Simulation summary

Crystal; Symmetry; Theory; Result
Ni1 O11 P4; P21/c; r2SCAN+U; "energy above hull 0.0 meV/atom; density 2.91 g/cm³"
Sr-Pt-Ga compound SrPt5Ga2; Immm; r2SCAN; "reflectance (450 nm) 61 %; reflectance (550 nm) 58 %; reflectance (633 nm) 58 %; reflectance (650 nm) 58 %"
C13H10ClNO; P-1; r2SCAN+rVV10; volume 9.8 Å³ per atom
La-Cu-Ag-Zn compound LaCuAgZn3; P-6m2; r2SCAN; "field gradient Vzz (La) 3.93 ×10²¹ V/m²; field gradient's asymmetry (La) 0.00; quadrupole coupling size (La) 19.6 MHz; highest NQR line (La) 4.20 MHz; field gradient Vzz (Cu) -3.28 ×10²¹ V/m²; field gradient's asymmetry (Cu) 0.00"
Mg-Au-Sn compound Mg3AuSn; Pmma; r2SCAN; states at the Fermi level 0.32 per eV per atom
As1 Cl1 F3 K1; P-1; HSE06; theoretical band gap 5.77 eV
Y-Cu-Al compound Y2CuAl7; P4mm; r2SCAN; "colour CIELAB (L*) 82; colour CIELAB (a*) 0.00; colour CIELAB (b*) 1; colour CIELAB (C*) 1"
titanium gold carbide Ti4AuC3; P63/mmc; r2SCAN; mean interband ε2 from 800 to 2500 nm 43
barium aluminum silicide BaAl2Si2; Cmcm; r2SCAN; "electrons per atom (filled shells, Ba 5p) 5.9; band centre from the Fermi level (filled shells, Ba 5p) -14.22 eV; electrons per atom (filled shells, Al 3p) 2.2; band centre from the Fermi level (filled shells, Al 3p) -3.56 eV; electrons per atom (filled shells, Si 3p) 3.2; band centre from the Fermi level (filled shells, Si 3p) -3.29 eV"
Rb2Si2S5; C2/c; r2SCAN+rVV10; "electrons per atom (filled shells, Rb 4p) 6.0; band centre from the valence band top (filled shells, Rb 4p) -9.77 eV; electrons per atom (filled shells, Si 3p) 2.2; electrons per atom (filled shells, S 3p) 4.8; band centre from the valence band top (filled shells, S 3p) -1.98 eV"
Ta-V-Mn compound TaV2Mn3; P4/mmm; r2SCAN; "quadrupole coupling size (V) 0.750 MHz; highest NQR line (V) 0.161 MHz"
Nb-Ru-Ir compound Nb4Ru5Ir; P-1; r2SCAN; "electrons per atom (filled shells, Nb 4d) 4.0; band centre from the Fermi level (filled shells, Nb 4d) -3.02 eV; electrons per atom (filled shells, Ru 4d) 7.3; band centre from the Fermi level (filled shells, Ru 4d) -2.74 eV; electrons per atom (filled shells, Ir 5d) 7.9; band centre from the Fermi level (filled shells, Ir 5d) -3.43 eV"